First-principles data

With r2SCAN, we obtain for Ac2La4O6Te3 [I4/mmm] a calculated band gap of 2.48 eV.
Calculations on K2NiTe [Amm2] (NM calculation) with r²SCAN+rVV10 yield a density of 3.70 g/cm³ and a cohesive energy of 2.78 eV/atom.
Calculations on Cu3LaOP [P4/nmm] with r²SCAN+rVV10 yield a density of 6.91 g/cm³, an energy above competing phases of 17 meV/atom, a cohesive energy of 5.16 eV/atom and a states at Fermi level of 0.29 per eV per atom.
With r²SCAN+rVV10, we obtain for CuNaP [P63/mmc] (remark: the magnetic order is undecided) a net moment of 0.08 μB per atom.
Calculations on AgTbTe2 [P212121] (temperature: 300) with Boltzmann equation in PET-OMat, on a structure that the potential relaxed and DFT didn't yield a share of the lattice thermal conductivity that is tunnelling between modes at 300 K by the Boltzmann equation in a learned potential of 26 %, a share of the heat-carrying phonons' scattering that is by four-phonon collisions at 300 K by the Boltzmann equation in a learned potential of 11 % and a free path beyond which half of the heat is carried at 300 K by the Boltzmann equation in a learned potential of 22.3 nm.
Calculations on 3R-MoS2 [R3m] with r²SCAN+D4 yield a calculated Kane energy of the transition across the least direct gap of 2.75 eV and a calculated height of the onset of absorption above the band gap of 0.75 eV.
Calculations on 1T-hafnium(IV) sulfide [P-3m1] with HSE06+D3 yield a net moment of 0.00 μB per atom.
With r2SCAN, we obtain for double perovskite Ba2CaO6Te a density of 6.03 g/cm³, an energy above competing phases of -104 meV/atom and a cohesive energy of 5.18 eV/atom. Experimentally, it has a density of 6.04 g/cm³ (perovskite-type, X-ray density).